Q: What does r2SCAN meta-GGA give for La6YMg5 [Cmmm, orthorhombic]?
A: The reflectivity for light of wavelength 450 nm is 58 %, the reflectivity for light of wavelength 550 nm is 58 %, the reflectivity for light of wavelength 633 nm is 63 % and the reflectivity for light of wavelength 650 nm is 63 %.

Task: estimate the r2SCAN meta-GGA result for Na2Sr6Rh [Fm-3m, cubic].
Answer: reflectivity for light of wavelength 450 nm 44 %, reflectivity for light of wavelength 550 nm 58 %, reflectivity for light of wavelength 633 nm 66 % and reflectivity for light of wavelength 650 nm 68 %

Q: What does r2SCAN meta-GGA give for YSc5Au6 [Immm, orthorhombic]?
A: The reflectivity for light of wavelength 450 nm is 28 %, the reflectivity for light of wavelength 550 nm is 33 %, the reflectivity for light of wavelength 633 nm is 50 % and the reflectivity for light of wavelength 650 nm is 52 %.

Task: estimate the r2SCAN meta-GGA result for Ba2Pt3AuGa4 [P-4m2].
Answer: reflectivity for light of wavelength 450 nm 50 %, reflectivity for light of wavelength 550 nm 62 %, reflectivity for light of wavelength 633 nm 67 % and reflectivity for light of wavelength 650 nm 68 %

Q: What does r2SCAN meta-GGA give for La2GaAl7 [P4mm, tetragonal]?
A: The reflectivity for light of wavelength 450 nm is 61 %, the reflectivity for light of wavelength 550 nm is 58 %, the reflectivity for light of wavelength 633 nm is 60 % and the reflectivity for light of wavelength 650 nm is 60 %.

Task: estimate the r2SCAN meta-GGA result for Mn7Co [Im-3m, cubic].
Answer: reflectivity for light of wavelength 450 nm 41 %, reflectivity for light of wavelength 550 nm 43 %, reflectivity for light of wavelength 633 nm 44 % and reflectivity for light of wavelength 650 nm 42 %

Q: What does r2SCAN meta-GGA give for Ca2RhPt3Sn4 [P-4m2]?
A: The reflectivity for light of wavelength 450 nm is 43 %, the reflectivity for light of wavelength 550 nm is 61 %, the reflectivity for light of wavelength 633 nm is 66 % and the reflectivity for light of wavelength 650 nm is 66 %.

Q: What does r2SCAN meta-GGA give for La2MgPd4Al3 [P-4m2, tetragonal]?
A: The reflectivity for light of wavelength 450 nm is 44 %, the reflectivity for light of wavelength 550 nm is 59 %, the reflectivity for light of wavelength 633 nm is 65 % and the reflectivity for light of wavelength 650 nm is 65 %.

Task: estimate the r²SCAN+rVV10 result for La2Pd2Se [R-3m, rhombohedral].
Answer: reflectivity for light of wavelength 450 nm 37 %, reflectivity for light of wavelength 550 nm 37 %, reflectivity for light of wavelength 633 nm 40 % and reflectivity for light of wavelength 650 nm 42 %

Task: estimate the r²SCAN+rVV10 result for MgAu4Bi5 [C2/m].
Answer: reflectivity for light of wavelength 450 nm 63 %, reflectivity for light of wavelength 550 nm 64 %, reflectivity for light of wavelength 633 nm 65 % and reflectivity for light of wavelength 650 nm 66 %

Task: estimate the r²SCAN+rVV10 result for BaRh2Bi2 [Fddd].
Answer: reflectivity for light of wavelength 450 nm 37 %, reflectivity for light of wavelength 550 nm 42 %, reflectivity for light of wavelength 633 nm 48 % and reflectivity for light of wavelength 650 nm 49 %

Task: estimate the r2SCAN meta-GGA result for La2YSi2 [P4/mbm, tetragonal].
Answer: reflectivity for light of wavelength 450 nm 51 %, reflectivity for light of wavelength 550 nm 51 %, reflectivity for light of wavelength 633 nm 51 % and reflectivity for light of wavelength 650 nm 51 %

Q: What does r2SCAN meta-GGA give for LaAg6Si2 [P4/mmm, tetragonal]?
A: The reflectivity for light of wavelength 450 nm is 54 %, the reflectivity for light of wavelength 550 nm is 57 %, the reflectivity for light of wavelength 633 nm is 54 % and the reflectivity for light of wavelength 650 nm is 55 %.

Q: What does r2SCAN meta-GGA give for Sr2LaPt4Sn3 [P-4m2, tetragonal]?
A: The reflectivity for light of wavelength 450 nm is 44 %, the reflectivity for light of wavelength 550 nm is 49 %, the reflectivity for light of wavelength 633 nm is 55 % and the reflectivity for light of wavelength 650 nm is 55 %.

Task: estimate the r2SCAN meta-GGA result for MoGaAl [P-1, triclinic].
Answer: reflectivity for light of wavelength 450 nm 47 %, reflectivity for light of wavelength 550 nm 51 %, reflectivity for light of wavelength 633 nm 51 % and reflectivity for light of wavelength 650 nm 51 %

Q: What does r2SCAN meta-GGA give for ZrVIr [Imma, orthorhombic]?
A: The reflectivity for light of wavelength 450 nm is 57 %, the reflectivity for light of wavelength 550 nm is 57 %, the reflectivity for light of wavelength 633 nm is 60 % and the reflectivity for light of wavelength 650 nm is 59 %.

Q: What does r2SCAN meta-GGA give for YPd2Zn10 [Fmmm, orthorhombic]?
A: The reflectivity for light of wavelength 450 nm is 55 %, the reflectivity for light of wavelength 550 nm is 61 %, the reflectivity for light of wavelength 633 nm is 70 % and the reflectivity for light of wavelength 650 nm is 71 %.

Q: What does r2SCAN meta-GGA give for CaAg2AlS4 [I-42m, tetragonal]?
A: The reflectivity for light of wavelength 450 nm is 22 %, the reflectivity for light of wavelength 550 nm is 19 %, the reflectivity for light of wavelength 633 nm is 15 % and the reflectivity for light of wavelength 650 nm is 14 %.

Task: estimate the r²SCAN+rVV10 result for PtInTe4 [C2/m, monoclinic].
Answer: reflectivity for light of wavelength 450 nm 55 %, reflectivity for light of wavelength 550 nm 59 %, reflectivity for light of wavelength 633 nm 58 % and reflectivity for light of wavelength 650 nm 58 %

Task: estimate the r²SCAN+rVV10 result for Sr2LaSe3 [C2/m, monoclinic].
Answer: reflectivity for light of wavelength 450 nm 13 %, reflectivity for light of wavelength 550 nm 8 %, reflectivity for light of wavelength 633 nm 8 % and reflectivity for light of wavelength 650 nm 8 %

Q: What does r2SCAN meta-GGA give for C14 TbMg2?
A: The reflectivity for light of wavelength 450 nm is 53 %, the reflectivity for light of wavelength 550 nm is 47 %, the reflectivity for light of wavelength 633 nm is 53 % and the reflectivity for light of wavelength 650 nm is 54 %.

Q: What does r2SCAN meta-GGA give for SrNiAuP [P4/nmm, tetragonal]?
A: The reflectivity for light of wavelength 450 nm is 39 %, the reflectivity for light of wavelength 550 nm is 47 %, the reflectivity for light of wavelength 633 nm is 52 % and the reflectivity for light of wavelength 650 nm is 54 %.

Task: estimate the r2SCAN meta-GGA result for Hg [Im-3m, cubic].
Answer: reflectivity for light of wavelength 450 nm 62 %, reflectivity for light of wavelength 550 nm 57 %, reflectivity for light of wavelength 633 nm 54 % and reflectivity for light of wavelength 650 nm 54 %

Q: What does r2SCAN meta-GGA give for HfAu6In [C2/m, monoclinic]?
A: The reflectivity for light of wavelength 450 nm is 59 %, the reflectivity for light of wavelength 550 nm is 65 %, the reflectivity for light of wavelength 633 nm is 68 % and the reflectivity for light of wavelength 650 nm is 69 %.

Task: estimate the r2SCAN meta-GGA result for La2AgO2 [I4/mmm].
Answer: reflectivity for light of wavelength 450 nm 25 %, reflectivity for light of wavelength 550 nm 22 %, reflectivity for light of wavelength 633 nm 24 % and reflectivity for light of wavelength 650 nm 23 %

Task: estimate the r2SCAN meta-GGA result for Zr3Bi2Te [Cmcm, orthorhombic].
Answer: reflectivity for light of wavelength 450 nm 46 %, reflectivity for light of wavelength 550 nm 50 %, reflectivity for light of wavelength 633 nm 51 % and reflectivity for light of wavelength 650 nm 52 %

Task: estimate the r2SCAN meta-GGA result for Sc2Zn16In [R3m].
Answer: reflectivity for light of wavelength 450 nm 68 %, reflectivity for light of wavelength 550 nm 61 %, reflectivity for light of wavelength 633 nm 59 % and reflectivity for light of wavelength 650 nm 59 %

Q: What does r2SCAN meta-GGA give for Ni3Ge [I4/mmm, tetragonal]?
A: The reflectivity for light of wavelength 450 nm is 50 %, the reflectivity for light of wavelength 550 nm is 59 %, the reflectivity for light of wavelength 633 nm is 64 % and the reflectivity for light of wavelength 650 nm is 64 %.

Q: What does r2SCAN meta-GGA give for Fe3Si [P6_3/mmc, hexagonal]?
A: The reflectivity for light of wavelength 450 nm is 56 %, the reflectivity for light of wavelength 550 nm is 57 %, the reflectivity for light of wavelength 633 nm is 56 % and the reflectivity for light of wavelength 650 nm is 56 %.

Q: What does r2SCAN meta-GGA give for MgNiIr2B [P4/mmm, tetragonal]?
A: The reflectivity for light of wavelength 450 nm is 51 %, the reflectivity for light of wavelength 550 nm is 49 %, the reflectivity for light of wavelength 633 nm is 51 % and the reflectivity for light of wavelength 650 nm is 53 %.

Q: What does r2SCAN meta-GGA give for Zr4MoPd3 [P4/mmm, tetragonal]?
A: The reflectivity for light of wavelength 450 nm is 42 %, the reflectivity for light of wavelength 550 nm is 53 %, the reflectivity for light of wavelength 633 nm is 62 % and the reflectivity for light of wavelength 650 nm is 63 %.

Task: estimate the r2SCAN meta-GGA result for ScZr3 [P6_3/mmc, hexagonal].
Answer: reflectivity for light of wavelength 450 nm 60 %, reflectivity for light of wavelength 550 nm 63 %, reflectivity for light of wavelength 633 nm 58 % and reflectivity for light of wavelength 650 nm 58 %